First-principles data

## Ba4Sn3SiGe4 (P1)
DFT (PBEsol) results
calculated electronic band gap: 0.00 eV

## CsPbInBrCl5 (P1)
HSE06 hybrid DFT results
calculated electronic band gap: 4.31 eV

## ordered ZrHf2Se0.5S0.5 (Amm2, no. 38)
HSE12 results
calculated electronic band gap: 0.00 eV

## WTi3C4(100) surface (I4/mmm, no. 139), 6.4 Å thick film
HSE06 hybrid DFT results
calculated electronic band gap: 0.00 eV

## Pt2Ni8Ga (C2/m, no. 12)
HSEsol results
calculated electronic band gap: 0.00 eV

## TaMoS3Se (Cm), sheet, 3 layers
HISS results
calculated electronic band gap: 0.00 eV

## FeCo5(101) surface (P4/mmm, no. 123), 14.3 Å thick film
HSE06 hybrid DFT results
calculated electronic band gap: 0.00 eV

## Ag2CdSiTe4 (Fmm2, no. 42)
HSEsol results
calculated electronic band gap: 1.02 eV

## ordered Ga0.2Al0.8As0.4Sb0.6(100) surface (I-4m2, no. 119), 4.2 Å thick film
HSE06 hybrid DFT results
calculated electronic band gap: 1.74 eV

## Ag3AsSe4 (Pmn21), (100) surface, 8.0 Å film
HSE06 hybrid DFT results
calculated electronic band gap: 2.16 eV

## YIr2P2 (P4/nmm), (100) surface, 4.1 Å film
HISS results
calculated electronic band gap: 0.00 eV

## TiAuAl (I4mm), (110) surface, 8.3 Å film
HSE06 hybrid DFT results
calculated electronic band gap: 0.00 eV

## MgScZnIn (F-43m, no. 216)
r2SCAN meta-GGA results
calculated electronic band gap: 0.00 eV

## Hf2Co6B(111) surface (Fm-3m, no. 225), 4.3 Å thick film
PBEsol+DMFT results
calculated electronic band gap: 0.00 eV

## SrInP (Pnma), (100) surface, 14.8 Å film
HSE06 hybrid DFT results
calculated electronic band gap: 0.00 eV

## Hf2CSn (R3m), (11-20) surface, 9.9 Å film
HSE06 hybrid DFT results
calculated electronic band gap: 0.00 eV